{"compound": "Ta3AlC2", "space_group": "P63/mmc", "method": "r²SCAN", "density [g/cm³]": 12.46, "energy above competing phases [meV/atom]": -14, "cohesive energy [eV/atom]": 7.73, "states at Fermi level [per eV per atom]": 0.07, "experimental value": "density = 12.2 g/cm³ (theoretical density from lattice parameters)"}
{"compound": "HoCu3Fe4O12", "space_group": "Im-3", "system": "(211) surface", "method": "r²SCAN", "surface energy [J/m²]": 1.27}
{"compound": "ordered Mg0.8Hg0.2S", "space_group": "No. 160", "method": "r²SCAN", "volume [Å³ per atom]": 23.2}
{"compound": "Bi2Ge2O7", "space_group": "No. 12", "method": "HSE06 with spin-orbit coupling where it matters, over all directions", "mean electron mass [electron masses]": 0.57}
{"compound": "ordered Ga0.25Al1.75O3", "space_group": "No. 148", "system": "nitrogen in an interstitial position", "method": "the study of a defect (r2SCAN, against HSE06's band edges)", "defect's formation energy in mid-gap, under the growth that favours it [eV]": 7.97, "interstitial's formation energy in mid-gap, from its element [eV]": 6.94}
{"compound": "AlBa2Ge2", "space_group": "No. 71", "system": "(110) surface", "method": "r²SCAN", "surface energy [J/m²]": 0.52}
{"compound": "Ti4Sc3N8", "space_group": "No. 12", "method": "r²SCAN", "shear modulus [GPa]": 177, "Young's modulus [GPa]": 423}
{"compound": "LiGe2P3", "space_group": "Cmc21", "method": "r²SCAN", "binding energy of a hydrogen-like donor [meV]": 52.9, "orbital radius of a hydrogen-like donor [Å]": 11.3, "static permittivity that screens a point charge": 11.9}
{"compound": "murdochite-type MnMg6O8", "method": "HSE", "net moment [μB per atom]": 0.00}
{"compound": "Cr3Ta3N", "space_group": "No. 227", "system": "(111) surface", "method": "r2SCAN+rVV10", "surface energy [J/m²]": 2.99}
{"compound": "AlFe3Zr2", "space_group": "No. 194", "system": "(20-21) surface", "method": "r²SCAN", "surface energy [J/m²]": 2.27}
{"compound": "Sn3TiO8", "space_group": "No. 71", "method": "r²SCAN", "net moment [μB per atom]": 0.00}
{"compound": "Bi2Te2O5(TeO3)2", "space_group": "P21/c", "method": "r²SCAN", "shear modulus [GPa]": 26, "Young's modulus [GPa]": 64}
{"compound": "NiP", "space_group": "Pbca", "method": "r²SCAN", "density [g/cm³]": 5.96, "energy above competing phases [meV/atom]": 16, "cohesive energy [eV/atom]": 4.48, "states at Fermi level [per eV per atom]": 0.29}
{"compound": "SnIr4Mg3", "space_group": "No. 229", "method": "r²SCAN", "bulk modulus [GPa]": 181}
{"compound": "ordered Hf1.5Zr0.5N", "space_group": "No. 6", "system": "(101) surface", "method": "r²SCAN", "surface energy [J/m²]": 2.33}
{"compound": "Ir3Si2", "space_group": "No. 164", "system": "dilute Au solute", "method": "r²SCAN", "heat of solution of Au [eV]": 1.18, "heat of solution of Au at saturation [eV]": 1.18, "change of volume by one atom of Au [Å³]": 4.4}
{"compound": "AlCdSbSe", "space_group": "No. 31", "method": "the study of doping limits (r2SCAN, against HSE06's band edges)", "p-type doping limit above the valence-band top [eV]": 0.12, "n-type doping limit below the conduction-band bottom [eV]": 0.13}
{"compound": "W2ScAgO8", "space_group": "No. 13", "method": "r²SCAN", "volume [Å³ per atom]": 12.2}
{"compound": "YRuIn5", "space_group": "P4/mmm", "system": "(113) surface", "method": "r²SCAN", "work function [eV]": 4.05}
{"compound": "CoSmAsO", "space_group": "No. 129", "method": "r²SCAN", "remark": "4f moments left out; the magnetic order is undecided", "net moment [μB per atom]": 0.14}
{"compound": "LaCs3F6", "space_group": "No. 12", "method": "r²SCAN", "density [g/cm³]": 4.22, "energy above competing phases [meV/atom]": 30, "cohesive energy [eV/atom]": 4.62}
{"compound": "CdC4N2H14Br4", "space_group": "No. 14", "system": "(001) surface", "method": "band alignment in G0W0 (on r2SCAN's bands)", "ionisation energy by G0W0 [eV]": 8.23, "electron affinity by G0W0 at the most stable face [eV]": 3.19}
{"compound": "CdHg2MgTe4", "space_group": "No. 121", "system": "hydrogen in an interstitial position", "method": "the study of a defect (r2SCAN+rVV10, against HSE06's band edges)", "defect's formation energy in mid-gap, under the growth that favours it [eV]": 1.43}